Si(110) with a monolayer of H (one on each outermost Si atom), etch step (*Si)(*SiH)2SiH + CF2(g) → (*Si)(*SiH)SiH-CF2-*SiH (CF2 inserting into the Si-Si chain bond), simulation cell of 1.25 nm²
functional: r2SCAN+rVV10
remark: not checked against measurements
adsorption energy before reaction (negative if bound): -0.16 eV
reaction energy (from the separated reactants to the product): -1.57 eV

SiO2 (amorphous, OH surface density 4.1/nm²), etch step (*O)3SiF + CHF3(g) → (*O)2SiF2 + *OCHF2 (CHF3 breaking the Si-O back bond), 1.45 nm² slab cell, reaction at the Si with starting bonds of 1.58 Å to F and 1.60, 1.61 and 1.63 Å to O, of which the 1.63 Å one is cleaved
functional: HSE06-D3(BJ)//r2SCAN+rVV10 with a ωB97M-V cluster correction
remark: not checked against measurements; one patch of a glass that a learned potential made; one site of one small amorphous model; the reference surface relaxed to a lower form; the surface is metastable, as it has a lower form
adsorption energy before reaction (negative if bound): -0.31 eV
reaction energy (from the separated reactants to the product): -1.35 eV

(2×1) Si0.5Ge0.5(100) with one hydrogen atom chemisorbed on each atom of the surface dimers, etch step (*Ge)2(*GeH)SiH + HF(g) → (*Ge)(*GeH)SiHF + *GeH (HF breaking the Si-Ge back bond), 1.22 nm² slab cell, reaction at the Si with starting bonds of 1.49 Å to H and 2.38, 2.39 and 2.45 Å to Ge, of which the 2.39 Å one is cleaved
functional: HSE06-D3(BJ)//r2SCAN+rVV10 with a ωB97M-V cluster correction
remark: not checked against measurements; one random arrangement of the alloy
adsorption energy before reaction (negative if bound): -0.19 eV
reaction energy (from the separated reactants to the product): -0.48 eV

Ge(100)-(2×1):H with one H per dimer atom, etch step (*Ge)2(*GeH)GeH + HBr(g) → (*Ge)2(*GeH)GeBr + H2(g) (HBr replacing H), simulation cell of 1.28 nm²
functional: HSE06-D3(BJ)//r2SCAN+rVV10 with a ωB97M-V cluster correction
remark: not checked against measurements
adsorption energy before reaction (negative if bound): -0.23 eV
reaction energy (from the separated reactants to the separated products): -0.85 eV
reaction energy (from the separated reactants to the adsorbed products, before desorption): -0.92 eV
desorption energy of the gaseous product: 0.07 eV

(0001) surface of β-Si3N4 covered by 6.0 NH2 and 6.0 NH per nm², reaction N-HfCl3* + NH3 → N-HfCl2(NH2)* + HCl (co-reactant's ligand exchange; following N-H* + HfCl4 → N-HfCl3* + HCl; the grafted Hf is bonded to one N and three NH2 of the surface), A = 1.50 nm² per surface cell
functional: r2SCAN+rVV10
remark: not checked against measurements
adsorption energy before reaction (negative if bound): -0.52 eV
reaction energy (from the separated reactants to the separated products): 1.21 eV
reaction energy (from the separated reactants to the adsorbed products, before desorption): 0.66 eV
desorption energy of the gaseous product: 0.55 eV

amorphous InGaZnO4 with 6.9×10¹⁴ OH/cm², reaction O-SiH2(NEt2)* + H2O → O-SiH2(OH)* + HNEt2 (co-reactant's ligand exchange; following O-H* + SiH2(NEt2)2 → O-SiH2(NEt2)* + HNEt2; the grafted Si is bonded to one O of the surface), A = 1.16 nm² per surface cell
functional: RPBE//r2SCAN+rVV10
remark: not checked against measurements; one patch of a glass that a learned potential made
adsorption energy before reaction (negative if bound): -0.32 eV
reaction energy (from the separated reactants to the separated products): -0.95 eV
reaction energy (from the separated reactants to the separated products, at the best site found): -0.85 eV
reaction energy (from the separated reactants to the adsorbed products, before desorption): -0.69 eV
desorption energy of the gaseous product: -0.26 eV

bare α-Al2O3(0001), ligand transfer O* + COCl2 → O-COCl* + Cl*, which hands Cl to a top Al atom (originally bonded to 3 O), 1.37 nm² cell
functional: r2SCAN+rVV10
remark: not checked against measurements
adsorption energy before reaction (negative if bound): -1.00 eV
reaction energy (from the separated reactants to the product): -2.46 eV
reaction energy (from the separated reactants to the product, at the best site found): -2.54 eV

adsorbate-free rutile-type TiO2(110), etch step Cl2(g) → Cl (on 1 O) + Cl (on 1 Ti) (Cl2 breaking its Cl-Cl bond), surface area of 1.15 nm² per cell
functional: RPBE//r2SCAN+rVV10
remark: not checked against measurements; sensitive to the slab's thickness
adsorption energy before reaction (negative if bound): 0.25 eV
reaction energy (from the separated reactants to the product): 0.22 eV

H-covered 2×2 InP(001) surface, reaction Ga(CH3)3(g) + H* → Ga(CH3)2* + CH4(g) (exchange with a surface group; the molecule's C atom bonds to the surface group's H atom, and the rest of the molecule stays on the surface) at a surface P atom, one H per dimer, 1.39 nm² cell
functional: ωB97M-V//r2SCAN+rVV10
remark: not checked against measurements
adsorption energy before reaction (negative if bound): -0.96 eV
reaction energy (from the separated reactants to the separated products): -0.99 eV
reaction energy (from the separated reactants to the adsorbed products, before desorption): -1.20 eV
desorption energy of the gaseous product: 0.22 eV

otherwise clean GaN(11-20), reaction H2O(g) + H* → OH* + H2(g) (exchange with a surface group; the molecule's H atom bonds to the surface group's H atom, and the rest of the molecule stays on the surface) at a surface Ga atom, in-plane supercell area of 1.14 nm²
functional: r2SCAN+rVV10
remark: not checked against measurements
adsorption energy before reaction (negative if bound): -1.78 eV
reaction energy (from the separated reactants to the separated products): -0.58 eV
reaction energy (from the separated reactants to the adsorbed products, before desorption): -0.74 eV
desorption energy of the gaseous product: 0.16 eV

hydroxylated m-ZrO2(-111) (4.5 bridging OH nm⁻²), reaction O-Zr(C5H5)(NMe2)2* + H2O → O-Zr(C5H5)(NMe2)(OH)* + HNMe2 (co-reactant's ligand exchange; following O-H* + ZrCp(NMe2)3 → O-Zr(C5H5)(NMe2)2* + HNMe2; the grafted Zr is bonded to two O of the surface), A = 1.33 nm² per surface cell
functional: r2SCAN+rVV10
remark: not checked against measurements
adsorption energy before reaction (negative if bound): -1.18 eV
reaction energy (from the separated reactants to the separated products): -1.08 eV
reaction energy (from the separated reactants to the adsorbed products, before desorption): -0.31 eV

H-covered 4H-SiC(000-1) with bilayer steps, reaction SiHCl(g) + H* → SiH2Cl* (insertion in a surface bond) at a surface Si atom at a step's edge, 2.62 nm² cell
functional: HSE06-D3(BJ)//r2SCAN+rVV10
remark: not checked against measurements
adsorption energy before reaction (negative if bound): -1.08 eV
reaction energy (from the separated reactants to the product): -2.31 eV

bare Cu(100), etch step NF3(g) → F (on 2 Cu) + NF2 (on 3 Cu) (NF3 breaking its N-F bond), 1.01 nm² cell
functional: RPBE//r2SCAN+rVV10
remark: not checked against measurements
adsorption energy before reaction (negative if bound): 0.36 eV
reaction energy (from the separated reactants to the product): -1.26 eV

GaAs(100)-(2×2), ending in As dimers with one H each, etch step *AsH + HF(g) → F (on 2 Ga) + *AsH-H (HF splitting its H-F bond), surface area of 1.28 nm² per cell
functional: ωB97M-V//r2SCAN+rVV10
remark: not checked against measurements
adsorption energy before reaction (negative if bound): -0.29 eV
reaction energy (from the separated reactants to the product): -0.23 eV

otherwise H-covered Ge(001)-2×1, reaction SiH2Cl2(g) → SiH2Cl* + Cl* (dissociative adsorption; SiH2Cl goes to the Ge atom and Cl to the Sn atom) at the two atoms of one dimer (bare Ge and bare Sn), 2.56 nm² cell
functional: RPBE//r2SCAN+rVV10
remark: not checked against measurements
adsorption energy before reaction (negative if bound): 0.41 eV
reaction energy (from the separated reactants to the product): -0.60 eV

hydroxylated monoclinic HfO2(-111), with 2.3 terminal OH and 2.3 bridging OH per nm², reaction (O)2Hf(NEtMe)2* + H2O → (O)2Hf(NEtMe)(OH)* + HNEtMe (co-reactant's ligand exchange; following O-H* + Hf(NEtMe)4 → O-Hf(NEtMe)3* + HNEtMe and then O-H* + O-Hf(NEtMe)3* → (O)2Hf(NEtMe)2* + HNEtMe; the grafted Hf is bonded to three O of the surface), 1.31 nm² cell
functional: r2SCAN+rVV10
remark: not checked against measurements
adsorption energy before reaction (negative if bound): -1.40 eV
reaction energy (from the separated reactants to the separated products): 0.04 eV
reaction energy (from the separated reactants to the separated products, at the best site found): -0.71 eV
reaction energy (from the separated reactants to the adsorbed products, before desorption): -1.34 eV
desorption energy of the gaseous product: 1.38 eV

bare Mo(110), reaction SiCl4 → SiCl3* + Cl* (dissociative adsorption), 1.12 nm² cell
functional: r2SCAN+rVV10
remark: not checked against measurements
adsorption energy before reaction (negative if bound): -0.77 eV
reaction energy (from the separated reactants to the product, at the best site found): -3.75 eV

fluorinated wurtzite ZnO(10-10), with 11.9 F per nm², ligand transfer F* + AlCl(CH3)2 → CH3* + AlFCl(CH3), which hands CH3 to a top Zn atom (originally bonded to 4 F and 1 O), 1.34 nm² cell
functional: RPBE//r2SCAN+rVV10
remark: not checked against measurements; the surface is metastable, as it has a lower form
adsorption energy before reaction (negative if bound): -0.59 eV
reaction energy (from the separated reactants to the separated products): -0.20 eV
reaction energy (from the separated reactants to the adsorbed products, before desorption): -0.73 eV
desorption energy of the gaseous product: 0.53 eV
reaction energy (from the separated reactants to the separated products, in the surface's lowest form found): -0.64 eV

MgCl2(10-14), ligand transfer Cl* + Hhfac → hfac* + HCl, which hands hfac to a top Mg atom (originally bonded to 5 Cl), 1.56 nm² cell
functional: HSE06-D3(BJ)//r2SCAN+rVV10
remark: not checked against measurements
adsorption energy before reaction (negative if bound): -0.73 eV
reaction energy (from the separated reactants to the separated products): 0.16 eV
reaction energy (from the separated reactants to the adsorbed products, before desorption): -0.02 eV
desorption energy of the gaseous product: 0.18 eV